Calculated properties

compound & symmetry & case & theory & height above the unrelaxed terrace, the lower of its 2 distinct values [Å] & adsorbate height above the unrelaxed terrace (higher of 2 distinct values) [Å] & nearest-neighbor F–Ir distance (smaller of 2 distinct values) [Å] & nearest-neighbor F–Ir distance (larger of 2 distinct values) [Å] \\
\hline
Ir & Fm-3m & adsorbed atomic F on the (111) surface, unreconstructed, with the B step (close-packed, with a triangular microfacet), on the vicinal (332) surface with terraces 12.5 Å wide, one F per 8.1 Å of step, with F in the terrace's middle, bonded to 2 Ir of the terrace & PBEsol & 1.66 & 1.68 & 2.19 & 2.20 \\